With DFT-r2SCAN, we obtain for Cs₂CuTe₂ (space group C2/m, No. 12) (remark: doubtful: it includes the strain energy of another functional's geometry) a ΔHf of -0.77 eV per atom.

With DFT-PBEsol, we obtain for HfTa₂C (space group Cmmm, No. 65) a ΔHf of -0.45 eV per atom.

Calculations on Li2CdSiS2Te2 (space group C2) with PET-OMat-S (machine-learned potential) yield a ΔHf of -0.75 eV per atom.

Calculations on InGaAsSb (space group Pmmn) with DFT-PBEsol yield a ΔHf of -0.02 eV per atom.

Calculations on CrOs₃Al₂ (space group Cmmm, No. 65) with SevenNet-0 (machine-learned potential) yield a ΔHf of -0.32 eV per atom.

With PET-OMAD-S (machine-learned potential), we obtain for Y₅Se₄S (space group I4/mmm, No. 139) a ΔHf of -1.91 eV per atom.

With DFT-r2SCAN, we obtain for NbW₄Co₅ (space group P4/mmm, No. 123) (remark: doubtful: the cells may be in different spin or electronic states, so their differences needn't come from the stated change) a ΔHf of 0.36 eV per atom.

With PET-OMAD-S (machine-learned potential), we obtain for kesterite MgCu₂SnSe₄ a ΔHf of -0.49 eV per atom.

With DFT (LDA), we obtain for InGaAl₅P₇ (space group R3m, No. 160) (remark: doubtful: it includes the strain energy of another functional's geometry) a ΔHf of -0.51 eV per atom.

Calculations on CoPd2 (space group C2/m) (spins ferromagnetic) with r²SCAN-L (remark: doubtful: it includes the strain energy of another functional's geometry) yield a ΔHf of 0.03 eV per atom.

With DFT-HSE06, we obtain for BaMgCu5P2 (space group P4/mmm) (remark: doubtful: it includes the strain energy of another functional's geometry) a ΔHf of -0.42 eV per atom.

With PET-OMat-S (machine-learned potential), we obtain for ZrMoVN3 (space group Imm2) a ΔHf of -0.82 eV per atom.

Calculations on Cd6SSeTe4 (space group P-3m1) with DFT-PBEsol yield a ΔHf of -0.31 eV per atom.

Calculations on SrIr₃Ga₂ (space group P6/mmm, No. 191) with DFT-PBEsol yield a ΔHf of -0.46 eV per atom.

With DFT-PBEsol, we obtain for LaCoPdSb2 (space group P4/nmm) a ΔHf of -0.80 eV per atom.

Calculations on antiperovskite Ca₃SnO with DFT-PBEsol yield a ΔHf of -1.71 eV per atom.

Calculations on Pb₂Hg₂ZnTe₅ (space group I-4m2, No. 119) with MACE-MPA-0 (machine-learned potential) yield a ΔHf of -0.23 eV per atom.

With MACE-MPA-0+D3(BJ) (machine-learned potential), we obtain for Cs₂Cu₂HfSe₄ (space group P1, No. 1) a ΔHf of -0.88 eV per atom.

Calculations on Sn₂CSi₅ (space group Cmm2, No. 35) with SevenNet-0 (machine-learned potential) yield a ΔHf of 0.31 eV per atom.

Calculations on NiB₂SiO₆ (space group R-3, No. 148) with DFT-HSE06 (remark: doubtful: it includes the strain energy of another functional's geometry) yield a ΔHf of -2.40 eV per atom.

With r²SCAN+rVV10, we obtain for HfV₅Cr₂ (space group I4/mmm, No. 139) a ΔHf of 0.23 eV per atom.

Calculations on Pt₄CoRhCu₈ (space group P2/m, No. 10) with DFT-r2SCAN (remark: doubtful: it includes the strain energy of another functional's geometry) yield a ΔHf of -0.07 eV per atom.

Calculations on CaYB₂S₆ (space group R-3, No. 148) with DFT-PBEsol yield a ΔHf of -1.01 eV per atom.

With vdW-DF-cx, we obtain for Sc₄SbS₂ (space group Cmcm, No. 63) (remark: doubtful: it includes the strain energy of another functional's geometry) a ΔHf of -1.65 eV per atom.